Computed values

compound; symmetry; system; expt.; method; theoretical E_g [eV]
V₃Hf; P4/nmm, No. 129; -; -; HSE06; 0.0
FeTeCl₇; P1, No. 1; -; -; HSE06+D3(BJ); 3.2
SnCd₂S₃; C2/m, No. 12; Immm configuration; -; r²SCAN+SOC; 0.0
Fe₅Ta₄Ti; P4/mmm, No. 123; -; -; PBEsol+DMFT; 0.0
ZnSnPb₂Se₄; P4/mmm, No. 123; using the Pb₂SnZnS₄ cell parameters; -; WC; 0.0
dihafnium sulfide (Hf₂S); P6₃/mmc, No. 194; under uniaxial strain of -0.8% in the [11̄00] direction; -; HSE06; 0.0
tin(II) bromide (SnBr₂); Pnma, No. 62; under uniaxial strain of -1.5% in the [001] direction; unstrained SnBr2 (Pnma): band gap = 3.4 eV; GW (G₀W₀@r²SCAN); 3.6
Zr3Pd2Ni2Bi2P2; Pm; -; -; PBEsol; 0.0
Sn₂As₂Se₅; P3̄m1, No. 164; +3% [11̄00]/[0001] shear strain; -; HSE03; 0.3
BeHg5Te6; P3m1; -; -; LDA; 0.0
C₄H₁₀N₄S₂; P1̄, No. 2; at 4 GPa; -; rVV10; 3.0
C₅H₅BO₄; P2₁/c, No. 14; under biaxial strain of -2.4% in the (001) plane; -; GW (G₀W₀@r²SCAN); 5.1
AuKH₂S₂; Pm, No. 6; using the RbAuH₂S₂ cell parameters; -; PBEsol; 1.2
Hg₃MgSe₄; Fmm2, No. 42; -; -; ωB97X; 4.8
HfCu₂MgTe₄; I4̄2m, No. 121; -; -; rSCAN; 1.1
Nb₂V₉; C2/m, No. 12; at 12 GPa; -; r2SCAN; 0.0
C₂H₄N₂S₂; P2₁/c, No. 14; -; -; LDA; 2.1
C₈H₁₂O₄; P1̄, No. 2; -; -; DD-r²SCANH; 7.5
Ni₄TiZr₂Si₄; Imm2, No. 44; -; -; HSE06; 0.0
Cd2Hg2ZnSe5; I-4m2; -; -; PBEsol; 0.0
ZnBa₃Se₄; R3̄c, No. 167; -; -; PBEsol; 1.6
tin carbide (SnC); R3m, No. 160; -; -; r²SCAN50; 4.3
MoMg₂O₅; Cmcm, No. 63; at 15 GPa; -; LDA; 1.6
LiHoO2; R-3m; -; -; PBEsol+SOC; 0.2
SnSbSe; Pnna, No. 52; -; -; B1WC; 1.7
SnZr₂S₂Se₄; P3m1, No. 156; using the Zr₂TiS₂Se₄ cell parameters; -; vdW-DF2; 0.2
BaS; Pm-3m; at 6 GPa; BaS (NaCl type, Fm-3m) at ambient pressure: band gap = 3.81 eV (single crystal, 2 K, indirect, X conduction band to Γ valence band); r2SCAN; 1.8
Sn₄Co₂Pd; C2/m, No. 12; (100)-plane biaxial strain: +1.6%, cell clamped out of plane; -; HISS; 0.0
Zr₃As₄; I4̄3d, No. 220; under uniaxial strain of -1.6% in the [001] direction; -; MS-PBEl; 0.0
Ag₂CaS₂; I4₁/amd, No. 141; using the SrAg₂S₂ cell parameters; -; PBEsol; 1.9
Ag₃Ni₄Ir; P3m1, No. 156; -; -; PBEsol+DMFT; 0.0
Cd₂Pd₅Ni; I4/mmm, No. 139; -; -; LDA; 0.0